Simulation summary

r²SCAN+rVV10 predicts that InGaS in P3m1 has a formation energy of -0.3 eV/atom.
r²SCAN+rVV10 predicts that orthorhombic SnSb₂O₇ in Pnna has a ρ_calc of 6.77 g/cm^3, a ΔE vs. competing phases of 47 meV atom⁻¹ and an atomisation energy per atom of 4.48 eV/atom.